First-principles data

GGA-PBE gives ordered In₀.₅GaAl₀.₅O₃ in R3 (+3% (0001) biaxial strain) a lattice constant a of 5.297 Å, a lattice constant c of 13.38 Å, a density of 5.780 g/cm³, a mean distance to the nearest neighbour of 1.986 Å, a shortest distance from Ga to its first shell of neighbours of 1.981 Å and a longest distance from Ga to its first shell of neighbours of 2.172 Å.